| crystal | symmetry | case | method | remark | result |
|---|---|---|---|---|---|
| a-InGaZnO (In:Ga:Zn = 1:2:1) | - | O atom (bonded to 1 In, 1 Ga and 1 Zn; 2.90 Å from the defect) at an O vacancy with one H 3.9 Å away (charge -1; as H on metal; the missing O was bonded to 2 Ga and 1 Zn; the metals nearest to the vacant site are Ga at 1.3 Å, Ga at 2.1 Å, In at 2.1 Å, Ga at 3.3 Å and Ga at 3.4 Å) | LAK on r2SCAN geometries | such values missed their lab check; a learned potential made the glass; metals trap two of the electrons, and in HSE06 such forms are almost never as stable as charge +1 | ¹⁷O QCC (C_Q) 5.20 MHz |
| Nb(CH<sub>3</sub>)<sub>3</sub>Cl<sub>2</sub>* dissociation to Nb(CH<sub>3</sub>)<sub>2</sub>Cl<sub>2</sub>* and CH<sub>3</sub>* on Si-precovered, Si-terminated NbSi<sub>2</sub>(10-12) (13.7 added atoms/nm²) | - | 1.53 nm² of surface per periodic cell | harmonic transition-state theory on RPBE//rev-vdW-DF2 | an adsorbed state may be short-lived; a ligand has nearly left the adsorbed molecule; the layer has a lower arrangement that the search missed; the barrier may be too high, as the path starts above the reactants' lowest state; may be too fast, as any rise to the separated fragments isn't counted; the reactant is unbound in this method, so this means little | log10 of the rate constant of the forward reaction in s⁻¹ at 200 °C -0.2; log10 of the rate constant of the forward reaction in s⁻¹ at 300 °C 1.8; log10 of the rate constant of the forward reaction in s⁻¹ at 400 °C 3.3 |
| Si(100)-(2×1), with one H on each dimer atom | - | etch step (*Si)2(*SiH)SiH + H2O2(g) → (*Si)(*SiH)SiH(OH) + *Si(OH) (H2O2 breaking the Si-Si back bond; biaxially strained by +2%), 1.23 nm² cell | r2SCAN+rVV10 | its k-points omit Γ, so the gap may be too wide | calculated HOMO–LUMO gap of the thin slab before the step, including surface states 1.65 eV; calculated post-step slab gap (thin slab, incl. surface states, free of gaseous products) 1.80 eV |
| wurtzite-structured ZnO(10-10) with no adsorbates | - | reaction AlMe3 → AlMe2* + Me* (dissociative adsorption), cell cross-section 1.34 nm² parallel to the surface | RPBE//r2SCAN+rVV10 | not checked against measurements | reactant adsorption energy (negative if bound) -1.17 eV; reaction energy relative to the separated reactants 0.23 eV; reaction energy at the most stable site found, from separated reactants to product -1.51 eV |
| P21/c ZrO<sub>2</sub> with 6.25% of the cations replaced by La, charge-balanced by O vacancies at 1.56% site concentration | - | lattice-matched to the polar phase's (001) plane under -2% biaxial strain, own minimum-energy orientation, cation disorder from a single Zr<sub>30</sub>La<sub>2</sub>O<sub>63</sub> SQS | HSE06 on r2SCAN+rVV10 geometries | not checked against measurements | highest occupied state relative to that of the polar Pca2_1 film (anion alignment) -0.06 eV; conduction-band-minimum shift from the polar Pca21 film's value, anion-aligned 0.00 eV |
| freestanding Hf<sub>0.5</sub>Zr<sub>0.5</sub>O<sub>2</sub> membrane with (001) faces and 7 cation layers, derived from the polar oIII polymorph (Pca2_1) | - | alternately stacked Hf and Zr planes, polar direction parallel to c, bare faces designated by the polarization of the bulk-truncated slab | PBEsol on r2SCAN+rVV10 geometries | not checked against measurements; the film left that phase as it relaxed, and what it became depends on the search | surface excess energy per unit area relative to the parent crystal, averaged over both sides 1.405 J m-2; E − E(bulk monoclinic P21/c) 387.0 meV per cation; vacuum-level shift on going from the negatively to the positively polarised face 0.06 eV |
| wurtzite AlN | P63mc | C on N's site next to Li on Al's site, charge -2, spin 1/2, about C3v symmetry, nucleus: Al with 1 C at 1.89 Å and 3 N at 1.89 to 1.94 Å, 1.89 Å from the atom with the most spin, mean of 3 alike | DD-PBE0 on HSE06 geometries | - | ²⁷Al quadrupolar coupling constant -10.2 MHz; Voronoi spin population of the atom 0.013 electrons |
| amorphous In-Ga-Zn oxide (In:Ga:Zn = 1:4:1) | - | Ga atom (bonded to 5 O; 3.83 Å from the defect) at an O vacancy (charge +2; the missing O was bonded to 1 In, 2 Ga and 1 Zn; nearest metals Ga at 1.9 Å, Zn at 2.2 Å, In at 2.3 Å, Ga at 2.4 Å and Ga at 3.5 Å) | HSE06 on r2SCAN geometries | such values missed their lab check; a learned potential made the glass; includes a lasting rearrangement of the glass | ⁷¹Ga C_Q 20.5 MHz |
| Al<sub>3</sub>Hf | I4/mmm, tetragonal | free-standing [100] nanowire (d = 1.49 nm), D022, Al<sub>30</sub>Hf<sub>10</sub> per repeat unit (40 atoms), T = 300 K, conduction along the nanowire axis | r²SCAN | not checked against measurements; partly reconstructed from the ideal cut; magnetic here, unlike the bulk, perhaps spuriously; functionals differ widely on its moments | ballistic conductance G<sub>b</sub> 5.89 G₀; ballistic electrical conductance divided by cross-section area 0.263 ×10¹⁵ S/m²; (G<sub>bal</sub>/A)/(G<sub>bal</sub>/A)_bulk 0.505; CRTA conductivity divided by the bulk value at identical τ 0.186; ratio of majority-spin to total ballistic conductance 49 % |
| initially bare ZrN(100), after adsorbing 7.2 O per nm² | - | removal of one surface atom as Zr(g), 0.84 nm² cell | r2SCAN+rVV10 | not checked against measurements; a rebuilt layer, which a real surface needn't reach; an upper bound; the slab may be too thin | lowest removal energy found among the sites, with any ligands supplied by the surface 10.66 eV |
| C | Fd-3m, cubic | germanium replacing carbon at the Shockley partial of 90° character, Burgers vector 1/6⟨112⟩, line along ⟨110⟩, glide plane (111), core structure: glide set, with the double-period reconstruction, one defect per 10.1 Å of line | HSE06 on r2SCAN geometries | not checked against measurements | thermodynamically stable defect charge state at the core, midgap Fermi level 0.00 e; ground-state charge of the defect in bulk material away from the dislocation, E<sub>F</sub> at the middle of the band gap 0.00 e; 0/-1 charge-state transition energy at the dislocation core, referenced to the bulk valence band edge 4.32 eV; -1/-2 charge-state transition energy at the dislocation core, referenced to the bulk valence band edge 4.61 eV |
| substitutional Pd–V_Ni pair diffusion along the Σ3 (112)[1-10] symmetric tilt grain boundary in CsCl-type NiAl | - | - | RPBE | not checked against measurements; a path might leave an antisite behind; a lower path may exist | migration energy along [11-1] 2.32 eV; lowest-direction migration energy relative to bulk -0.17 eV; migration barrier in the easiest direction minus the bulk's, plus the segregation energy -0.41 eV |